Calculated properties

Calculations on FeCoSi4 (Fd-3m, no. 227) with MACE-MPA-0 (machine-learned potential) yield an E_f of -0.4 eV atom⁻¹. With PET-OMat-S+D3(BJ) (machine-learned potential), we obtain for zinc-blende ZnS (F-43m) an E_f of -0.9 eV atom⁻¹. In the lab, it shows a formation enthalpy of -206.9 kJ/mol (sphalerite, 298.15 K). With PBE+D3(BJ), we obtain for CuS2 (copper disulphide) (P6_3/mmc, no. 194) an E_f of 0.1 eV atom⁻¹. With GGA-PBE, we obtain for Sc3YAl2N6 (C2/m) (remark: doubtful: it includes the strain energy of another functional's geometry) an E_f of -1.5 eV atom⁻¹. Calculations on CdZnO2 (R-3m, no. 166) with r²SCAN yield an E_f of -1.4 eV atom⁻¹. With GGA-PBEsol, we obtain for TaNbMo2P4 (P3m1, no. 156) an E_f of -0.9 eV atom⁻¹. Calculations on Sn2Ge3Si3 (P3m1, no. 156) with MACE-MPA-0 (machine-learned potential) yield an E_f of 0.1 eV atom⁻¹. With GGA-PBEsol, we obtain for V4MoCAs4 (P3m1, no. 156) an E_f of -0.4 eV atom⁻¹. With GGA-PBE, we obtain for Hf3ZrSe8 (P-42m) (remark: doubtful: it includes the strain energy of another functional's geometry) an E_f of -1.1 eV atom⁻¹. Calculations on B20 RuGe (P213) with LAK (remark: doubtful: it includes the strain energy of another functional's geometry) yield an E_f of -0.3 eV atom⁻¹. With rev-vdW-DF2, we obtain for NaNiVO4 (Cmcm) (remark: doubtful: it includes the strain energy of another functional's geometry) an E_f of -1.9 eV atom⁻¹. Calculations on Pb2GaVO6 (Pmm2) with RPBE (remark: doubtful: it includes the strain energy of another functional's geometry) yield an E_f of -1.6 eV atom⁻¹. Calculations on Sn3N4 (tritin tetranitride) (P31c, no. 159) with GGA-PBE (remark: doubtful: it includes the strain energy of another functional's geometry) yield an E_f of 0.3 eV atom⁻¹. Calculations on BaPbSn2O6 (P4/mmm) with r²SCAN (remark: doubtful: it includes the strain energy of another functional's geometry) yield an E_f of -2.0 eV atom⁻¹. Calculations on NiAs-type molybdenum mononitride (P6_3/mmc, no. 194) with PET-MAD-S 1.6 (machine-learned potential) yield an E_f of -0.5 eV atom⁻¹. Measurements on MoN (phase not stated) find a formation enthalpy of -70 kJ/mol. Calculations on NaLaAg10 (P6/mmm) with GGA-PBE (remark: doubtful: it includes the strain energy of another functional's geometry) yield an E_f of -0.1 eV atom⁻¹.